Computed values

Calculations on the mean spectrum of 64 random O atoms in amorphous InGaZnO4 (cooled at 270 K/ps) (defect-free, 1 eV broadening, energy scale calibrated to ZnO's measured peak) with r2SCAN with half a core hole (remark: not checked against measurements; a learned potential made the glass) yield a peak cross-section of the O K-edge absorption (the only peak) of 0.94 Mb.